First-principles data

## K₂PtBr₄ (P4/mmm, No. 123)
HSE06+D3 results
theoretical least direct gap: 2.80 eV
density: 4.45 g/cm³
energy above competing phases: 18 meV/atom

## BaLaFeO₄ (I4mm, No. 107)
r2SCAN+U results
theoretical least direct gap: 2.57 eV